formula; space group; system; functional; remark; CBM depth below vacuum [eV]
CsNaMgO2; #15; (110) surface plane, 10.0 Å thick film; HSE06 hybrid DFT; -; 0.67
CsZnI3; #12; (110) surface plane, 8.2 Å thick film; MS2; -; 2.30
CdZn2S3; #9; (010) surface plane, 17.6 Å thick film; HSE06 hybrid DFT; -; 3.63
Li2TlAsS4; #121; (100) surface plane, 13.2 Å thick film; r2SCAN+SOC; -; 4.28
VPt2SSe5; #8; nanosheet, 2-layer stack; rVV10; doubtful; 5.18
Cs2ZnSnTe4; I-42m; (100) surface, 18.0 Å film; DFT-LDA; -; 4.28
In3Al2P3Sb2; #160; (11-20) surface plane, 8.4 Å thick film; r2SCAN meta-GGA; -; 3.93
CaMgSb2; #59; (100) surface plane, 4.4 Å thick film; vdW-DF-cx; -; 3.72
SrYAuSe3; #11; (010) surface plane, 6.1 Å thick film; HSE06 hybrid DFT; -; 3.08
Na2CdTiO4; #82; (100) surface plane, 7.6 Å thick film; r2SCAN meta-GGA; -; 3.18
Fr2AgAuCl6; #139; (100) surface plane, 7.2 Å thick film; r2SCAN meta-GGA; -; 5.06
MgSnGe2O6; #146; nanosheet, 2-layer stack; r2SCAN+SOC; doubtful; 2.52